Calculated properties

SiHMe3 adsorbed on a free sheet of graphene, coverage 0.77 per nm², intact by r2SCAN+rVV10 -> shortest nonbonded distance from H of the adsorbed species to C of the substrate surface 2.75 angstrom